1. a-In-Ga-O (cation ratio In:Ga = 1:1), In atom (neighbours O at 2.07, 2.13, 2.21, 2.23, 2.27 and 2.30 Å; nearest metal Ga at 3.02 Å; 4.58 Å from the defect) at an O vacancy with one H 3.1 Å away (charge 0; as H on metal; the missing O was bonded to 1 In and 2 Ga; the metals nearest to the vacant site are Ga at 1.9 Å, Ga at 2.2 Å, In at 2.2 Å, Ga at 2.6 Å and Ga at 3.5 Å): HSE06 on r²SCAN geometries (remark: a learned potential made the glass; it may ionize in a larger cell; this form is never the stable one in HSE06) s-like net spin within the atom's PAW radius 0.004 electrons, p-electron spin moment of the atom within its PAW sphere 0.002 electrons, d-projected spin population within the atomic PAW sphere 0.000 electrons
2. reduced-density amorphous InGaZnO4 (ρ = 5.24 g cm⁻³), In atom (neighbours O at 2.01, 2.05, 2.18 and 2.28 Å; nearest metal Ga at 2.94 Å; 5.08 Å from the defect) at an O vacancy holding one H (charge 0; as H on metal; the missing O was bonded to 2 Ga and 1 Zn; nearest metals Ga at 1.7 Å, Zn at 2.0 Å, Ga at 2.3 Å, Zn at 3.0 Å and Zn at 3.4 Å): LAK on r²SCAN geometries (remark: a learned potential made the glass; it may ionize in a larger cell; this form is never the stable one in HSE06) s-like net spin within the atom's PAW radius 0.049 electrons, p-electron spin moment of the atom within its PAW sphere 0.056 electrons, d-projected spin population within the atomic PAW sphere 0.017 electrons
3. amorphous In-Ga-Zn oxide (In:Ga:Zn = 1:4:1), Ga atom (neighbours O at 1.88, 1.90, 1.94 and 2.34 Å; nearest metal Zn at 2.84 Å; 1.65 Å from the defect) with the most spin in its sphere at an O vacancy (charge +1; the missing O was bonded to 2 Ga and 1 Zn; nearest metals Ga at 1.7 Å, Zn at 1.7 Å, Ga at 2.9 Å, Ga at 3.1 Å and Ga at 3.3 Å): HSE06 on r²SCAN geometries (remark: a learned potential made the glass; this form is never the stable one in HSE06) s-like net spin within the atom's PAW radius 0.129 electrons, p-electron spin moment of the atom within its PAW sphere 0.094 electrons, d-projected spin population within the atomic PAW sphere 0.006 electrons